Simulation summary

With r2SCAN+rVV10, we obtain for the etch step (*N)2Si(OH)2 + H2O(g) + H2O(g) → (*N)Si(OH)3 + *NH + H2O(g) (H2O breaking the Si-N back bond, with a second H2O as the proton's relay; once the site has reacted with 1 H2O; the site also has a dative bond to *NH2) on β-Si3N4(0001) with a mixed termination of 6.0 NH2 nm⁻² and 6.0 NH nm⁻² (1.50 nm² cell) a change in zero-point energy on co-adsorption of the two molecules before they react of 0.20 eV.